| Formula | System | Method | Remark | Signed vertical distance of S above the clean slab's top atoms [Å] | d_min(S–Si) [Å] | d_min(S–Ti) [Å] | q_Bader(S) [e] |
|---|---|---|---|---|---|---|---|
| the transition state for diffusion of S into the Si/Ti-terminated C54-TiSi2(131) surface | axes a < b < c, 1.4 S atoms/nm², between its most stable site on the surface and that 2.15 to 4.3 Å deep | rev-vdW-DF2 | the saddle leads to a state with a displaced host atom | -2.92 | 2.20 | 2.47 | -1.22 |